Q: What does r²SCAN give for TiNb (P21/m)?
A: The avg. Bader vol. (Ti) is 13.4 Å3 and the avg. Bader vol. (Nb) is 21.8 Å3.

Task: estimate the r²SCAN result for Fe<sub>5</sub>As (Cmmm).
Answer: avg. Bader vol. (Fe) 11.5 Å3 and avg. Bader vol. (As) 16.2 Å3

Q: What does r²SCAN+rVV10 give for C<sub>8</sub>H<sub>5</sub>F<sub>3</sub>O<sub>2</sub> (P2<sub>1</sub>/c)?
A: The avg. Bader vol. (C) is 9.0 Å3, the avg. Bader vol. (H) is 5.2 Å3, the avg. Bader vol. (O) is 15.2 Å3 and the avg. Bader vol. (F) is 14.7 Å3.

Task: estimate the r²SCAN+U result for Tl<sub>2</sub>CuNiF<sub>6</sub> (P4/mmm).
Answer: avg. Bader vol. (Tl) 23.5 Å3, avg. Bader vol. (Cu) 9.1 Å3, avg. Bader vol. (Ni) 8.5 Å3 and avg. Bader vol. (F) 12.2 Å3

Task: estimate the r²SCAN+rVV10 result for CsHgI<sub>3</sub> (C2/m).
Answer: avg. Bader vol. (Cs) 41.0 Å3, avg. Bader vol. (Hg) 28.2 Å3 and avg. Bader vol. (I) 50.9 Å3

Q: What does r²SCAN give for NbMo14Al (Cmmm)?
A: The avg. Bader vol. (Nb) is 14.3 Å3, the avg. Bader vol. (Mo) is 16.2 Å3 and the avg. Bader vol. (Al) is 9.9 Å3.

Task: estimate the r²SCAN+rVV10 result for La<sub>3</sub>YSe<sub>6</sub> (Pnnm).
Answer: avg. Bader vol. (La) 21.7 Å3, avg. Bader vol. (Y) 14.8 Å3 and avg. Bader vol. (Se) 32.4 Å3

Q: What does r²SCAN give for Sc<sub>4</sub>PN<sub>2</sub> (Cmcm)?
A: The avg. Bader vol. (Sc) is 10.8 Å3, the avg. Bader vol. (P) is 26.9 Å3 and the avg. Bader vol. (N) is 15.3 Å3.